| Compound | Case | Theory | Remark | Result |
|---|---|---|---|---|
| c-Si | vacancy–fluorine complex (v_Si–F_i), total magnetic moment 0 μB for q = +1 and 1 μB for q = 0 | HISS | this method missed its lab check | transition level above valence band (+1/0) 0.59 eV; transition level below conduction band (+1/0) 0.83 eV |
| wurtzite GaN | gallium vacancy defect (v_Ga), total magnetic moment 3 μB for q = 0 and 2 μB for q = -1 | r2SCAN meta-GGA | the spin is unsure; this method missed its lab check | transition level above valence band (0/-1) 0.99 eV; transition level below conduction band (0/-1) 1.37 eV |